Task: estimate the r2SCAN+rVV10 result for a surface Ru atom (bonded to 4 H and 9 Ru; 0.1 Å above the adsorbate-free surface's top heavy atom) beside intact adsorbed O2 on ruthenium (0001) bearing a complete H adlayer in the fcc positions (surface concentration Γ = 0.99 nm⁻²) (remark: at best metastable, as a reacted form is lower; a bond of the surface opens).
Answer: shortest Ru–H bond 1.59 Å, maximum Ru–H bond length 1.80 Å, min. Ru-Ru bond distance 2.70 Å and longest Ru–Ru bond 2.76 Å

Q: What does DFT-r2SCAN give for interstitial H (charge -1) in a-InGaZnO4 obtained at a quenching rate of 270 K ps⁻¹ (remark: not checked against measurements; a learned potential made the glass; without the cell's charged background, about 0.2 eV higher per unit of positive charge; with the core hole its sign may differ; some sites aren't minima in HSE06; some sites include a lasting rearrangement of the glass; most sites probably have a lower form)?
A: The ΔBE(O 1s) (initial state, with defect minus without for the same atoms, mean over O at r ≤ 4 Å from the defect, 32-site average) is -0.13 eV, the initial-state O 1s core-level shift (CLS) in binding energy, averaged over O within a 4 Å radius of the defect versus the same atoms in the pristine host, lowest among 32 defect sites is -0.38 eV and the maximum over 32 defect sites of the mean initial-state O 1s core-level binding-energy shift of O atoms within 4 Å of the defect, relative to the same atoms without the defect is 0.06 eV.

Task: estimate the scalar-relativistic r2SCAN result for an isolated pair of neutral Bi atoms (lowest electronic state found).
Answer: energy difference ΔE between the second-lowest and lowest electronic configurations found at a separation of 0.45 Å 0.24 eV, energy difference ΔE between the second-lowest and lowest electronic configurations found at a separation of 0.8 Å 0.78 eV, energy difference ΔE between the second-lowest and lowest electronic configurations found at a separation of 0.9 Å 0.53 eV and energy difference ΔE between the second-lowest and lowest electronic configurations found at a separation of 1 Å 0.85 eV

Task: estimate the r2SCAN-D4/SMD//B3LYP-D4 with no outer waters and a literature proton hydration energy result for the protolytic equilibrium [Ni(C2O4)(H2O)4] ⇌ [Ni(C2O4)(OH)(H2O)3]⁻ + H⁺ in aqueous medium (ligand, in any protonation state: oxalate) (remark: the same calculation in ωB97M-V/SMD missed its lab check; the method's mean absolute error on like measurements is 4.0 log units).
Answer: pK_a at 25 °C 13.0

Q: What does r2SCAN-D4//ωB97X-D3(BJ) give for the gas-phase dissociative electron attachment e⁻ + CoF(CO)3 → Co(CO)3 + F⁻ (remark: not checked against measurements; a ground state's spin is unsure)?
A: The thermodynamic threshold energy at 0 K is 0.85 eV.

Q: What does rev-vdW-DF2 give for a 5-atom In cluster on a free monolayer of MoS2, with one top S in 16 missing (unreacted with the surface) (remark: the same calculation in r2SCAN+rVV10 missed its lab check; the flat form isn't level)?
A: The energy of the heaped or upright form less the flat-lying form is 0.04 eV.

Q: What does transition-state theory on HSE06-D3(BJ)//r2SCAN+rVV10 give for the reaction O-H* + MoCl5 → O-MoCl4* + HCl at a full inhibitor layer of (dimethylamino)trimethylsilane (bound by SiMe3(NMe2) + H* → SiC3H9* + C2H7N; 2.0 per nm²), less one molecule per cell, on β-Si3N4(0001) slab carrying 6.0 OH and 6.0 NH surface groups per nm² (1.50 nm² supercell, gas pressure 10 Pa) (remark: not checked against measurements; from a constrained structure, not a true saddle; the slab has a lower form; with estimated vibrations)?
A: The Arrhenius activation energy Ea with the adsorbed state as initial state, T = 400 °C is 1.32 eV, the base-10 logarithm of the unimolecular rate constant from the adsorbed state in s⁻¹ at 400 °C is 3.3, the log10 of the backward rate constant (s⁻¹) at 400 °C is 5.5 and the log10 of the reaction probability at 400 °C is -3.3.

Task: estimate the r2SCAN+rVV10//rev-vdW-DF2 result for CHCHCHCCH adsorbed on Si-terminated MnP-type RhSi(011) (axes b < a < c) (remark: the same calculation in rev-vdW-DF2 missed its lab check).
Answer: formation energy referenced to gas-phase CH4 and H2 6.85 eV

Task: estimate the CCSD(T)//ωB97X-D3(BJ) result for the gas-phase reaction e + NH → N⁺ + H + 2e (remark: not checked against measurements).
Answer: thermodynamic threshold energy at 0 K 17.83 eV

Q: What does B2GP-PLYP-D3(BJ)//ωB97X-D3(BJ) give for the gas-phase dissociative electron attachment e⁻ + AsOBr3 → AsBr3 + O⁻ (remark: not checked against measurements)?
A: The thermodynamic threshold energy at 0 K is 1.65 eV.

Task: estimate the r2SCAN+rVV10 result for the W(110)/wz-AlN(0001)/W(110) heterostructure under short-circuit conditions (monodomain ferroelectric 12 cation layers thick, bcc W strained to be commensurate with it, sharp interfaces) (remark: not checked against measurements).
Answer: out-of-plane polarization at the film center normalized to the bulk value 101 %

Task: estimate the DFT-r2SCAN result for a Zn atom (neighbours O at 1.84, 1.89 and 1.97 Å; nearest metal Zn at 2.80 Å; 2.35 Å from the defect) at an O vacancy (charge +2; the missing O was bonded to 2 In and 1 Zn; nearest metals In at 2.3 Å, Zn at 2.3 Å, In at 2.7 Å, Zn at 2.8 Å and Zn at 2.9 Å) in amorphous In-Zn oxide (In:Zn = 1:3) (remark: such values missed their lab check; a learned potential made the glass).
Answer: C_Q (e²qQ/h) of ⁶⁷Zn 52.9 MHz and ηQ 0.45

Task: estimate the r2SCAN + a Boltzmann size-effect model result for L10 GaTi (P4/mmm) (monocrystalline with (110) top facet, current flow in the plane of that facet and normal to [001], zero surface specularity) (remark: not checked against measurements; its bulk resistivity comes from a calculation that missed its lab check).
Answer: film resistivity ρ at t = 5 nm, T = 295 K 24.7 μΩ-cm, film resistivity ρ at t = 10 nm, T = 295 K 18.4 μΩ-cm and film resistivity ρ at t = 20 nm, T = 295 K 15.0 μΩ-cm

Task: estimate the r2SCAN on r2SCAN+rVV10 geometries result for a C atom (bonded to 2 H, N and C; one of 2 alike) of intact adsorbed HNEt2 on clean RuAl(110) (surface concentration Γ = 1.00 nm⁻²) (remark: the hole is probably overscreened in this small cell).
Answer: q_Bader(C) with the core hole (hole charge included) -0.77 e and extra electrons in the adsorbate's Bader volumes with the core hole relative to the ground state (overestimate of charge transfer) 0.41

Task: estimate the LAK on r2SCAN geometries result for an O atom (neighbours Zn at 1.93 Å (which has 4 O), Zn at 1.98 Å (3 O), In at 2.18 Å (5 O), In at 2.44 Å (5 O); 2.83 Å from the defect) at an O vacancy holding two H (charge 0; as two H on metals; the missing O was bonded to 2 In and 1 Zn; nearest metals Zn at 1.9 Å, In at 2.0 Å, In at 2.1 Å, In at 3.1 Å and In at 3.4 Å) in amorphous In-Zn oxide (In:Zn = 1:1) (remark: such values missed their lab check; a learned potential made the glass; includes a lasting rearrangement of the glass).
Answer: ¹⁷O quadrupolar coupling constant C_Q 1.91 MHz and ηQ 0.63

Task: estimate the DFT-r2SCAN result for the Al(Zn)-V(Zn) complex in wurtzite OZn (most stable configuration on the diffusion path) (remark: a rival form or path lies close; not checked against measurements).
Answer: lowest principal value of the elastic dipole tensor for q = -1, EF = E_VBM (positive = expansive) -4.6 eV, intermediate principal double-force moment of the defect (elastic dipole, positive = expansive), charge -1, Fermi level at the top of the valence band -3.9 eV and highest elastic dipole principal value for the defect with charge -1, Fermi level at the top of the valence band (expansion positive) -2.6 eV